Simulation summary

| compound | space group | case | method | remark | result |
|---|---|---|---|---|---|
| individual Pt atom on an uncovered TiN(100) substrate | - | - | RPBE | the same calculation in r2SCAN+rVV10 missed its lab check on barriers; the program warned about an electronic state | lowest hopping diffusion barrier 0.145 eV |
| B-Ta2O5 | C2/c | antimony-on-tantalum substitution | r2SCAN with HSE06 band edges | - | most positive stable charge state 1 e; lowest value of q among the stable charge states -2 e |
| Si(100)-(2×1), with one H on each dimer atom | - | band of the symmetric Si-Cl stretch of Cl bonded to Si (mixed with the motion of the slab's own bonds; Si-Si stretch of Si bonded to three Cl and Si; one mode per cell) at the reacting site after the step Si-H* + SiCl4 → Si-SiCl3* + HCl, 1.2 nm² cell | r2SCAN+rVV10 | not checked against measurements; this method's intensities are noisy on Si and Ge, and weak ones by twofold or more; the product may have lower forms; less sure, as it couples to atoms that were held | infrared intensity per cell for polarization perpendicular to the surface 8.2 km/mol |
| gaseous CH2ClI | - | name: chloroiodomethane | B2GP-PLYP-D3(BJ)//ωB97X-D3(BJ) | - | IE_v 9.67 eV; adiabatic ionization potential 9.65 eV |
| the reaction H2* + O* → OH* + H* on Ru(0001) precovered with 11.8 O per nm² | - | 1.02 nm² cell | harmonic transition-state theory on rev-vdW-DF2 | this method missed its lab check on clean surfaces' barriers; a stray imaginary mode, so a lower structure may lie near | base-10 logarithm of the per-site forward rate constant in s⁻¹ at 200 °C and unit coverages 0.6; base-10 logarithm of the per-site forward rate constant in s⁻¹ at 300 °C and unit coverages 2.1; base-10 logarithm of the per-site forward rate constant in s⁻¹ at 400 °C and unit coverages 3.1 |
| gaseous SnO | - | name: tin monoxide | PBE0-D3(BJ)//ωB97X-D3(BJ) | not checked against measurements | IE_v 9.82 eV; adiabatic ionization potential 9.42 eV; vertical electron affinity (VEA) 0.65 eV; adiabatic electron affinity 0.73 eV; VDE (anion) 0.76 eV |
| crystalline W2Cl10 | - | molecular crystal, space group P-1, 1 formula unit per primitive cell, hypothetical packing copied from the Mo analogue | rev-vdW-DF2 | this method missed its lab check on differences between like compounds; melting and decomposition are ignored; the crystal's vibrations may need more k-points; the crystal's electronic state is unsure; this functional's sublimation energies depend on the pseudopotentials | decimal logarithm of the saturated vapour pressure in Pa at 25 °C -2.6; decimal logarithm of the saturated vapour pressure in Pa at 75 °C -0.1; decimal logarithm of the saturated vapour pressure in Pa at 125 °C 1.9; decimal logarithm of the saturated vapour pressure in Pa at 175 °C 3.3; temperature for a sublimation pressure of 1 Torr 407 K |
| corundum (Al2O3) | - | carbon-on-aluminum substitution, charge +1, C relaxed off the site, no free-carrier scattering, averaged over directions | r2SCAN + T-matrix and Boltzmann transport | this method missed its lab check on dopants that give free carriers; the defect's scattering is probably a little low | threshold defect concentration (10% decrease in lattice thermal conductivity κ_lat, 300 K) 3.1e+19 cm^-3; threshold defect concentration (50% decrease in lattice thermal conductivity κ_lat, 300 K) 5.2e+20 cm^-3 |
| a-InGaZnO4 surface, OH coverage 6.9 nm⁻² | - | reaction O-Ti(OiPr)3* + H2O → O-Ti(OH)(OiPr)2* + iPrOH (co-reactant's ligand exchange; following O-H* + Ti(OiPr)4 → O-Ti(OiPr)3* + iPrOH; the grafted Ti is bonded to one O and one OH of the surface), 1.16 nm² cell | r2SCAN+rVV10 | one patch of a glass that a learned potential made | zero-point energy correction to the activation energy from the adsorbed state -0.11 eV; ΔZPE of the transition state relative to the separated reactants 0.00 eV; zero-point energy correction to the adsorption energy before reaction 0.11 eV; change in the reaction energy on including ZPE, for separated reactants going to separated products 0.05 eV |
| GaN:B (4.17 cat%), layered hexagonal structure with the layers fixed flat | - | clamped to the wurtzite phase's (0001) plane at +3% biaxial strain, one quasi-random Ga46B2N48 cell | r2SCAN meta-GGA | not checked against measurements | a lattice parameter 3.252 Å; lattice constant c 4.902 Å |
| gas-phase dissociation Mg(NH2)(NEt2) → Mg(NEt2) + NH2 | - | - | ωB97M-V//ωB97X-D3(BJ) | not checked against measurements | BDE at 0 K 3.73 eV |
| Al–N bond cleavage in Al(OH)2(H2O)-NHAl(OH)2(H2O) (a cluster model of AlN) by F⁻ in aqueous solution | - | 3 further explicit waters, etchant at 1 mol/L, a path on which the metal first binds the new group | ωB97M-V/C-PCM//B3LYP-D4 | this method missed its lab check; the metal has fewer neighbors than in many solids, so may react far more easily than its film; the metal may hold too few waters; ωB97M-V's barriers on metals are below measured ones; forms with a further bridge, which can be much lower, were left out | largest free energy barrier at 25 °C measured from the reactants or any preceding minimum 41.5 kJ mol⁻¹; per-bond log10 TST rate (rate in s⁻¹) for 1 M etchant at T = 25 °C 5.5 |
| gas-phase reaction ScCl3(NH3) → ScCl3 + NH3 | - | - | PBE0-D3(BJ) | - | initial-state Sc-N bond length for the ligand that is lost 2.253 Å; Wiberg-Mayer bond order to the leaving group (total) 0.41; relaxed force constant (1/compliance constant) of the scissile bond 110 N/m; Bader fragment charge of the leaving ligand before dissociation 0.10 e; vertical electronic dissociation energy (unrelaxed fragments) 165 kJ mol⁻¹ |
| Cl on O's site in amorphous In-Ga-Zn oxide (In:Ga:Zn = 2:1:2) | - | at an O site originally bonded to Ga at 1.80 Å, Zn at 1.96 Å, In at 2.10 Å, Fermi level at the conduction band minimum, against ½Cl2 and ½O2 | HSE06 (relaxed in HSE06) | a learned potential made the glass; not checked against measurements; one site in one model | defect formation energy, q = +1 2.05 eV; defect formation energy, q = -1 5.86 eV |
| bixbyite In2O3 | Ia-3 | S on O's site, net spin 0 μB at charge +2 and 1 μB at charge +1 | HSE06 hybrid DFT | one charge is never the lowest (negative U); from an extrapolated curve; such values missed their lab check | E_rel (q = +1, from the q = +2 geometry) 1.98 eV; Huang–Rhys factor S for relaxation in charge state +1 from the geometry of charge state +2 78 |
| alpha-quartz SiO2 | P3_221 | nitrogen-on-oxygen substitution paired with a phosphorus-on-silicon substitution, in its lowest form at each charge | HSE06 hybrid DFT | not checked against measurements | V_rel (q = 0) -5.7 Å3; strain derivative of the formation energy in charge state 0 under tensile biaxial strain in the (001) plane 19 meV/%; strain sensitivity of the defect formation energy under [100] uniaxial tensile stress, signed minimum over orientations (q = 0) 2 meV/%; strain sensitivity of the defect formation energy under [100] uniaxial tensile stress, signed maximum over orientations (q = 0) 21 meV/% |